Simulation summary

La1 Ni2 Si2 (space group I4/mmm), helium interstitial by r2SCAN (remark: in a cell of 15 atoms) -> binding energy of a single interstitial He atom -2.12 eV, partial atomic volume of a single added He atom 9.7 Å^3
La6Ce3N10 (space group C2/m) by PBEsol -> formation energy from the elements -1.35 eV/atom
TiFeGe (space group Pnma) by r2SCAN -> density ρ 6.83 g/cm^3, E_hull (compound itself excluded from the hull) -46 meV/atom, E_coh 4.92 eV/atom, N(E_F) 0.25 per eV per atom
Ir1 S3 Sc1 (space group R3̄) by r2SCAN -> density ρ 5.96 g/cm^3, E_hull (compound itself excluded from the hull) 105 meV/atom, E_coh 5.25 eV/atom
As1 Ba1 Li1 (space group P6₃/mmc) by r2SCAN -> density ρ 4.44 g/cm^3, E_hull (compound itself excluded from the hull) -48 meV/atom, E_coh 3.35 eV/atom
Li1 Rb1 Se1 (space group P4/nmm), carriers: holes by HSE06 with spin-orbit coupling where it matters, averaged at 300 K -> direction-averaged hole mass from HSE06 1.05 mₑ
BiSbO3 (space group Imma) by r2SCAN -> calculated band gap 2.87 eV
YTh5 (space group P-3m1) by LDA -> formation energy from the elements 0.00 eV/atom